DFT results

r²SCAN gives Si in place of Ti at the coincidence-lattice heterointerface of C54 TiSi₂(001) and N-terminated wurtzite AlN(0001̄) (one antisite atom in 0.79 nm², cells matched 4:9 at the surfaces, in-plane twist 0.1°, AlN strains 2.5% and 1.9%, abc setting ordered shortest to longest) (remark: this method missed its lab check; an idealized interface, with no sites tried inside the AlN; the fracture surfaces are metastable; may depend strongly on the coverage; the conductor would break within itself first) a Rice–Wang strengthening energy per antisite atom on the TiSi₂ fracture surface (positive if strengthening, negative if embrittling) of -1.48 eV and a change in W_sep per unit area, antisite on the TiSi₂ side after fracture of -0.30 J/m^2.